## MgPb2SSe2 (100) in No. 44, 10.2 Å thick
DFT (r2SCAN) results
calculated direct band gap: 0.546 eV

## MnFe3 in No. 194
MEAM (force field) results
min. optical phonon freq. at Γ (imag. as negative): 100.1 cm^-1

## Mg4Pt2Ga3 in C2/m
DFT (r2SCAN) results
E_form: -0.6 eV atom⁻¹

## Cu2Al5 in No. 166, gallium dopant on an aluminum site (next to 12 Al), substituted fraction x = 1/35
DFT-PBEsol results
substitution energy: 0.1 eV

## HfTiN2 (10-10) in No. 164, 3.6 Å thick
DFT (LDA) results
remark: doubtful: it includes the strain energy of another functional's geometry
surface energy per unit area: 3.3 J m⁻²

## Ti2IrNiCu2Al2 in No. 115, zinc dopant on a copper site (site 1 of 2), substituted fraction x = 1/8
GAM results
remark: doubtful: it includes the strain energy of another functional's geometry
substitution energy: 0.1 eV

## Au4InBiSb2 in No. 139, neutral antimony monovacancy, 32 atoms per supercell
DFT-PBEsol results
DOS within ~0.4 eV of EF: 0.463 states/eV per atom

## TiNb3CN3 in No. 160
DFT-PBEsol results
V/N: 10 Å³ per atom